First-principles data

RS-DDH predicts that Re substituting for Si (site 1 of 2) in SiO2 in C2/c (1 in 18) has a theoretical electronic gap between occupied and empty levels of 5.159 eV, a M_tot per cell of 1 μB and a maximum site-projected spin moment of 0.540 μB.
SG4 gives the (110) surface of Co4NiAl5 in P4/mmm (4.0 Å film) (remark: doubtful: it includes the strain energy of another functional's geometry) a surface energy of 2.48 J/m2.